DFT results

| compound | symmetry | system | method | remark | result |
|---|---|---|---|---|---|
| SiO2 on 3C-SiC(001) | - | O atom (bonded to 2 Si at 1.62 Å with an angle of 139°; 5.5 Å into the amorphous SiO2 from the interface) in a stack | HSE06 ΔSCF | atoms' shifts narrowly missed their lab check; one small model of the interface | O 1s core-level shift with respect to the mean binding energy in the a-SiO₂ interior -0.12 eV |
| IrO₂ | P4₂/mnm | migration of the P interstitial, direction of minimum diffusivity, lying in the (001) plane | PBEsol + harmonic transition-state theory on rescaled r2SCAN geometries and vibrations | not checked against measurements; one saddle of the network is mostly a move of host atoms, with an assumed prefactor; most of the impurity would be trapped at vacancies, so a measured diffusivity would be lower; reaching this path from the most stable site may cost more | log₁₀ D (D in m²/s) at 100 °C -43.2; log₁₀ D (D in m²/s) at 400 °C -26.6; log₁₀ D (D in m²/s) at 800 °C -18.9; diffusion Ea (local Arrhenius slope, 400 °C) 2.75 eV; log10 of the diffusion pre-exponential factor D0 (m²/s) at 400 °C -6.0 |
| Si-Si bond-breaking attack of OH⁻(aq) on the SiH₂(SiH₃)-SiH₃ cluster model of silicon | - | no extra explicit waters, [etchant] = 1 mol/L, by an associative mechanism | ωB97M-V/C-PCM//B3LYP-D4 | this method missed its lab check; no saddle was found, so a constrained structure stands in for it; with so few waters the separated reactants lie too high, so the etchant seems too reactive | G_rel of the second TS (Si–Si bond rupture, 25 °C, zero at the isolated reactants) -37.6 kJ/mol |
| Sb₂Te₃ | - | knocked-on antimony atom, tetradymite, 140-atom cell, T = 0 K, lattice relaxed with r2SCAN+rVV10, knock-on atom with 6 Te neighbours, launched along [-0.84 1 -0.16 -0.28], 14° from pointing straight at a bonded neighbour, 0.8 Å miss distance from the Te atom 3.1 Å ahead, one MD trajectory, recoil energy 10.9 eV | r2SCAN molecular dynamics | an atom ends near the limit at which its site counts as vacant | number of antimony vacancies remaining 1; number of tellurium vacancies remaining 0.00 |
| amorphous In-Ga oxide (In:Ga = 3:1) | - | O atom (neighbours Ga at 1.98 Å (which has 4 O), In at 2.15 Å (5 O), In at 2.22 Å (5 O), In at 2.27 Å (5 O); 2.7 Å from the defect) at an O vacancy (charge 0; the missing O was bonded to 4 In; nearest metals In at 1.5 Å, In at 2.2 Å, In at 2.2 Å, In at 2.5 Å and In at 3.7 Å), 1 eV broadening, energy scale calibrated to ZnO's measured peak | r2SCAN with a full core hole | such values missed their lab check; a learned potential made the glass | photon energy at which the O K-edge absorption cross section first reaches 0.25 Mb 531.39 eV; center of mass of the O K-edge XAS spectrum between 528 and 548 eV 538.17 eV; O K-edge XAS peak position (1st of 2 peaks) 533.3 eV; O K-edge XAS peak position (peak 2 of 2) 536.5 eV |
| O_i in a-In-Zn-O (In:Zn = 5:1) | - | site where the 0 charge state forms a peroxide anion, one O coordinated to three In at 2.19, 2.20 and 2.64 Å, the other to two In at 2.13 and 2.29 Å | DD-PBE0 | a learned potential made the glass; not checked against measurements, and a related check on crystals missed; a single hole may be bound too weakly; one site in one model; includes a lasting rearrangement of the glass; a lower form of another sort isn't counted | (0/-1) thermodynamic transition level below the conduction band edge 0.38 eV |
| clean adatom/rest-atom reconstructed Si(111)-(2×2) after uptake of 2.0 HF/nm² | - | in-plane supercell area: 1.53 nm2 | r2SCAN+rVV10 | a rebuilt layer, which a real surface needn't reach; from a provisional projection | mean ICOHP per F–Si bond, added F with 1 Si neighbours -7.92 eV; avg. F-Si bond order from ICOBI, added F on 1 Si 0.64 |
| Ga₂O₃ (amorphous) | - | Ga atom (bonded to 4 O; 3.95 Å from the defect) at interstitial H (charge -1; as a hydroxyl; nearest metals Ga at 2.4 Å, Ga at 2.4 Å, Ga at 2.5 Å, Ga at 3.0 Å and Ga at 3.2 Å) | r2SCAN | such values missed their lab check; a learned potential made the glass; metals trap two of the electrons | quadrupole interaction constant C_Q of the ⁷¹Ga nucleus 20.5 MHz; asymmetry parameter of the nuclear quadrupole interaction 0.39 |
| BAs (F-43m) with Si on 3.12% of the As sites (1.1×10²¹ cm⁻³) | - | periodic array of neutral dopants, at the undoped r2SCAN lattice, no spin-orbit coupling | HSE06 on r2SCAN geometries | not checked against measurements | free holes per dopant 1; computed undoped host band gap 1.820 eV |
| cubic InP | F4̄3m | Pᵢ, charge +3, Td symmetry, local vibrational mode: the highest of 2 found about its light atoms, 3-fold degenerate, in a phonon gap | r2SCAN | further local modes may be missing; may depend on the cell's size and k-points | kinetic energy distribution (KED) fraction for the P atom in the defect 0.40; fraction of the mode's kinetic energy on one P atom 2.38 Å from the defect P (largest among 3 such atoms) 0.12; modal kinetic energy fraction (one P at 2.37 Å from the defect P) 0.08; fraction of the mode's kinetic energy on one P atom 2.38 Å from the defect P (2nd largest among 3 such atoms) 0.07; mode kinetic energy fraction on the 3rd largest contributor of the 3 P neighbours 2.38 Å from the defect's P 0.06 |
| the reaction AlH(CH3)2* → AlH(CH3)* + CH3* on Al-terminated Al3Ti(110) precovered with 15.0 F per nm² | - | 1.4 nm² cell | RPBE//rev-vdW-DF2 | the layer has a lower arrangement that the search missed; the barrier may be too high, as the path starts above the reactants' lowest state; the saddle has no imaginary mode on a rigid slab; the surface itself rearranges; the layer rearranges into a higher form than its reference, and a lower one may exist; may include a further rebuilding of the surface; the saddle is mainly another motion than the bond's breaking; it binds differently on the clean surface; the clean surface's value is doubtful | difference in gas-referenced transition-state energy between the covered and clean surfaces (covered − clean) 2.24 eV |
| baddeleyite (ZrO₂) | - | Zr-site vanadium, charge +2, spin 1/2, about C1 symmetry, nucleus: Zr with 7 O at 2.01 to 2.32 Å, 2.15 Å from the atom with the most spin | DD-PBE0 on HSE06 geometries | not checked against measurements; a lower, rearranged state exists | quadrupole interaction constant eQV_zz/h for zirconium-91 -25.9 MHz |
| p(2×2) asymmetric-dimer phase of bare Ge(100) | - | band of the Ge-O stretch of O bonded to Ge and Mo (one mode per cell) at the reacting site after the step MoO2Cl2 → MoO2Cl* + Cl*, slab model with a cell area of 1.3 nm² | r2SCAN+rVV10 | the product may have lower forms | average length of the stretching bonds 1.898 Å; bond-parallel Cartesian force constant k∥ between the two bonded atoms 8.2 eV/Å² |
| Pt(111) clean surface | - | reaction OMe* + H* → MeOH (ligand's removal by adsorbed hydrogen; following MeOH → OMe* + H*), 1.07 nm² simulation cell | transition-state theory on RPBE//r2SCAN+rVV10 | not checked against measurements; its electronic state is in doubt | decadic logarithm of the kinetic constant for passing over the barrier, k in s⁻¹, at 100 °C 9.1; decadic logarithm of the kinetic constant for passing over the barrier, k in s⁻¹, at 200 °C 9.9; decadic logarithm of the kinetic constant for passing over the barrier, k in s⁻¹, at 300 °C 10.4; decadic logarithm of the kinetic constant for passing over the barrier, k in s⁻¹, at 400 °C 10.7 |
| amorphous HfO₂ surface with OH at an areal density of 6.7 nm⁻² | - | O atom (bonded to S; accepting an H bond from O) of intact adsorbed SO2, coverage = 0.84/nm2 | r2SCAN ΔSCF on r2SCAN+rVV10 geometries | not checked against measurements; one small patch, and a learned potential made the glass | O 1s core-level shift (CLS) from the line of O bound to S in gas-phase SO₂ -4.24 eV; O 1s CLS in the initial-state approximation, relative to O bonded to S in isolated SO₂ molecules -2.48 eV; core-hole screening part of the O 1s CLS relative to O bonded to S in an isolated SO₂ molecule -1.76 eV |
| initially bare HfN(100), after adsorbing 29.4 F per nm² | - | 0.81 nm² cell | r2SCAN+rVV10 | a rebuilt layer, which a real surface needn't reach; from a provisional projection; the slab may be too thin | baseline mean ICOHP per surviving Hf–N back bond, prior to modification, surface Hf that goes on to bond 3 added F -3.83 eV; mean ICOHP of the intact Hf–N back bonds after modification, for surface Hf bonded to 3 added F -4.32 eV |
| pristine GaAs(110) | - | surface As atom (bonded to Ga, and to F and Cl of the adsorbate; 2.0 Å above the adsorbate-free surface's top heavy atom) beside reacted ClF3 (split into Cl (on As), F (on As) and 2 × F (on Ga)), coverage = 0.74/nm2 | r2SCAN+rVV10 | other products may be lower | As–Ga bond length 2.49 Å; d(As–F_ads) 1.78 Å; d(As–Cl_ads) 2.22 Å |
| HCOO on the (101̄5) face of ruthenium precovered by 1,3-cyclohexadiene at 1.2 per nm² | - | 1.69 nm² cell, chd: 1,3-cyclohexadiene | optB88-vdW//rev-vdW-DF2 | the same calculation in rev-vdW-DF2 missed its lab check on clean surfaces | formation energy relative to H₂O(g), CH₄(g) and H₂(g) 0.05 eV |
| Mo at the Σ3 (111)[11̄0] symmetric tilt grain boundary in bcc W | - | replacing W, 2.87 solute atoms per nm² | r2SCAN | - | shortest Mo–W interatomic distance 2.69 Å; Bader partial charge on the Mo solute 0.18 e; expansion normal to the boundary relative to the clean boundary -0.02 Å |
| amorphous In-Ga oxide (In:Ga = 2:1) | - | O atom (bonded to 4 In at 2.11 to 2.28 Å), defect-free, quenched sample 6 | r2SCAN with semicore states | such values missed their lab check; a learned potential made the glass; the sign means little, as η is near 1 | nuclear quadrupole coupling constant C_Q of ¹⁷O 1.98 MHz |
| hydroxylated wurtzite ZnO(0001), with 5.6 bridging OH per nm² | - | surface O atom (bonded to H and 2 Zn; 0.2 Å above the adsorbate-free surface's top heavy atom) beside intact adsorbed SiMe2(NMe2)2, coverage 0.92 per nm² | PBEsol ΔSCF on r2SCAN+rVV10 geometries | its lab check passed, but had no case like this; the slab has an unscreened polarization field; the slab's own field lowers the top's lines by roughly 0.2 eV against the substrate's; a bond of the surface opens | EB(O 1s) (adsorbate-free surface E_vac = 0, calibrated to one experimental line) 533.97 eV; XPS chemical shift of O 1s from the substrate component 0.44 eV |
| wurtzite GaN | P6₃mc | Ca_Ga-Fe_Ga pair, charge 0, spin 2, about Cs symmetry, nucleus: Fe with 4 N at 1.82 to 1.95 Å, part of the defect and with the most spin | PBEsol on HSE06 geometries | - | Voronoi spin population of the atom 3.112 electrons |
| Mo | Im3̄m | random substitution of molybdenum by iodine, concentration of 3.0 per 100 host sites | r2SCAN on PBEsol geometries | - | g(EF), electronic density of states per atom at the Fermi level 0.56 states/(eV atom) |
| (0001)-oriented β-Si₃N₄ covered by NH₂ and NH species at respective areal densities of 6.0 and 6.0 per nm² | - | etch step (*N)2(*NH)Si(CH3) + HF(g) + H2O(g) → (*N)2SiF(CH3)···*NH2 + H2O(g) (HF adding across the Si-N back bond (to *NH), with H2O as the proton's relay), lateral cell size: 1.50 nm² | RPBE//r2SCAN+rVV10 | not checked against measurements; a better way to the gas may need less | desorption energy of the gas-phase product 0.19 eV |